[PBE0-D3(BJ)] gas-phase reaction WOCl4(PH3) → WOCl4 + PH3: initial-state W-P bond length for the ligand that is lost = 2.862 Å, total Mayer-Wiberg bond order to the leaving ligand = 0.27, compliance-based force constant of the bond that breaks = 43 N/m, Bader charge of the leaving ligand in the reactant = 0.12 e, electronic dissociation energy to unrelaxed fragments = 72 kJ/mol